First-principles data

Task: estimate the HSE06 ΔSCF on r²SCAN+rVV10 geometries result for an O atom (in C4H10InO3; bonded to 2 O) of the adsorbed product of the step O-InEt2* + O3 → O-InEt(OOOEt)* (earlier: InEt3 binds at O-H and loses Et as C2H6) on α-cristobalite SiO2(101) with 4.9 single silanols per nm² (coverage 0.61 per nm²) (remark: not checked against measurements; the product may have lower forms).
Answer: O 1s BE shift relative to gas-phase O3, O bonded to 2 O -7.11 eV

Task: estimate the HSE06 ΔSCF on r²SCAN geometries result for Li substituting for Ga next to Cl substituting for O in monoclinic gallium sesquioxide (charge -1, on the Ga site with 4 O at 1.84 to 1.87 Å and the O site with 3 Ga at 1.84 to 1.94 Å, atom: O with 2 Ga at 1.78 to 1.83 Å and 1 Li at 1.81 Å, 1.8 Å from the defect) (remark: such values missed their lab check).
Answer: ΔEB(O 1s) relative to the same site in the perfect lattice -1.72 eV and O 1s core-level shift with respect to the site-averaged pristine bulk value -1.59 eV

Q: What does HSE06 ΔSCF give for an O atom (bonded to 2 Al at 1.74 to 1.76 Å with an angle of 112°; 3.4 Å from the defect's centre; 4.8 Å into the amorphous Al2O3 from the other interface) at an O vacancy (charge 0; 5.1 Å into the amorphous Al2O3 from the interface) in a stack of a-HfO2/a-Al2O3 stack (remark: atoms' shifts narrowly missed their lab check; one small model of the interface)?
A: The O 1s binding energy shift relative to the average inside the defect-free amorphous Al2O3 is -0.50 eV.